Calculated properties

CsLiIn2Cl8 (R-3)
functional: r2SCAN+rVV10
average Bader charge of Cs: 0.89 e
average Bader charge of Li: 0.92 e
average Bader charge of In: 1.67 e
average Bader charge of Cl: -0.64 e

ScVCu<sub>4</sub>Zn<sub>2</sub> (P4/mmm)
functional: r²SCAN
average Bader charge of Sc: 1.54 e
average Bader charge of V: 1.03 e
average Bader charge of Cu: -0.59 e
average Bader charge of Zn: -0.10 e

tetragonal BaO<sub>2</sub> (I4/mmm)
functional: r²SCAN
average Bader charge of Ba: 1.61 e
average Bader charge of O: -0.80 e

C15 PrFe2 (Fd-3m)
functional: r²SCAN
average Bader charge of Pr: 1.05 e
average Bader charge of Fe: -0.53 e

HgCd3Te4 (P-43m)
functional: r2SCAN+rVV10
average Bader charge of Hg: 0.19 e
average Bader charge of Cd: 0.60 e
average Bader charge of Te: -0.50 e

RhPd8Ag2 (C2/m)
functional: r²SCAN
average Bader charge of Rh: 0.16 e
average Bader charge of Pd: -0.05 e
average Bader charge of Ag: 0.13 e

Cs2Mn(SeO4)2·6H2O (P21/c)
functional: r2SCAN+U
average Bader charge of Cs: 0.91 e
average Bader charge of Mn: 1.62 e
average Bader charge of H: 0.64 e
average Bader charge of Se: 2.95 e
average Bader charge of O: -1.21 e

Sr<sub>2</sub>YNi<sub>9</sub> (R-3m)
functional: r²SCAN
average Bader charge of Sr: 1.17 e
average Bader charge of Y: 1.73 e
average Bader charge of Ni: -0.45 e

La<sub>12</sub>ScAl<sub>3</sub> (P4/mmm)
functional: r²SCAN
average Bader charge of La: 0.39 e
average Bader charge of Sc: 0.01 e
average Bader charge of Al: -1.57 e

Mg<sub>3</sub>NbRh<sub>4</sub> (I4/mmm)
functional: r²SCAN
average Bader charge of Mg: 1.59 e
average Bader charge of Nb: 1.34 e
average Bader charge of Rh: -1.53 e

NpMn<sub>2</sub> (Fd-3m)
functional: r²SCAN
average Bader charge of Np: 0.50 e
average Bader charge of Mn: -0.25 e

Y<sub>2</sub>NiGeO<sub>6</sub> (P2<sub>1</sub>/c)
functional: r2SCAN+U
average Bader charge of Y: 2.25 e
average Bader charge of Ni: 1.31 e
average Bader charge of Ge: 2.51 e
average Bader charge of O: -1.39 e

Ti4AuSnN2 (P-6m2)
functional: r²SCAN
average Bader charge of Ti: 1.50 e
average Bader charge of Au: -1.24 e
average Bader charge of Sn: -0.92 e
average Bader charge of N: -1.93 e

CaNi<sub>2</sub>Al<sub>3</sub> (P6/mmm)
functional: r²SCAN
average Bader charge of Ca: 1.35 e
average Bader charge of Ni: -2.19 e
average Bader charge of Al: 1.01 e

La<sub>6</sub>Ni<sub>3</sub>Sn<sub>14</sub> (Pmm2)
functional: r²SCAN
average Bader charge of La: 1.39 e
average Bader charge of Ni: -0.58 e
average Bader charge of Sn: -0.47 e

MgAgAu (Imm2)
functional: r²SCAN
average Bader charge of Mg: 1.61 e
average Bader charge of Ag: -0.47 e
average Bader charge of Au: -1.14 e